| compound | space group | method | remark | energy relative to the I4/m ordering [meV/atom] |
|---|---|---|---|---|
| ordered SrZr₀.₅Ti₀.₅O₃ | P4/mcc, tetragonal | PBE+D2 | doubtful: it includes the strain energy of another functional's geometry | 13.01 |
| O₆SnSr₂Ti | P4/mbm, tetragonal | LDA | doubtful: it includes the strain energy of another functional's geometry | -2.093 |